[DFT-LDA] ThAl3 (P63/mmc, No. 194): ΔHf = -0.4 eV per atom [experiment: formation enthalpy -26.7 kcal/mol (298 K)]
[SevenNet-0 (machine-learned potential)] Hf6ZrMoN4 (Imm2): ΔHf = -1.1 eV per atom
[r²SCAN] NbCoTe2 (P21/c, No. 14), 2D slab, 1 layer (remark: doubtful: it includes the strain energy of another functional's geometry): ΔHf = -0.3 eV per atom
[r²SCAN] Ni5Pt3GeSi7 (Pm, No. 6): ΔHf = -0.5 eV per atom